Calculations on the reaction Ru(PhEt)(chd)* → Ru(PhEt)* + chd* on Ru(10-15) precovered with 11.8 H per nm² (1.69 nm² cell, PhEt: ethylbenzene, chd: 1,3-cyclohexadiene) with rev-vdW-DF2 (remark: this method missed its lab check on clean surfaces' barriers; an adsorbate's ring lies on the surface, and has nearly left its metal; the barrier may be far too high, as the top wasn't joined to the reactant; no saddle, as the path falls straight to the products) yield an E_a along the proposed path (from the adsorbed reactant) of 0.79 eV.

Calculations on the reaction Hf(HN(CH3)2)(N(CH3)2)CpN* → Hf(N(CH3)2)CpN* + HN(CH3)2* on Hf/N-terminated HfN(100) with RPBE//rev-vdW-DF2 (remark: the barrier may be far too high, as the path may not begin at the reactant's lowest pose; no saddle, as the path falls straight to the products) yield an E_a along the proposed path (from the adsorbed reactant) of 0.33 eV.

Calculations on the surface step Ni(CO)₄(ads) → Ni(CO)₃(ads) + CO(ads) on Al/Ni-terminated NiAl(110) with a preadsorbed CH₃CH(CH₂)CH₃ coverage of 2.1 nm⁻² (0.94 nm² surface supercell) with r2SCAN+rVV10//rev-vdW-DF2 (remark: the same calculation in rev-vdW-DF2 missed its lab check on clean surfaces' barriers; an adsorbed state may be short-lived; no saddle, as the path falls straight to the products; the top lies below the separated reactants or products) yield an E_a along the proposed path (from the adsorbed reactant) of -0.11 eV.

Calculations on the reaction Si3H8* → SiH3SiH2* + SiH3* on Si-terminated Mo3Si(110) precovered with 5.9 I per nm² (1.35 nm² cell) with optB88-vdW//rev-vdW-DF2 (remark: the same calculation in rev-vdW-DF2 missed its lab check on clean surfaces' barriers; it may split as it lands; the layer rearranges into a higher form than its reference, and a lower one may exist; no saddle, and the path may rise further) yield an E_a along the proposed path (from the adsorbed reactant) of 1.74 eV.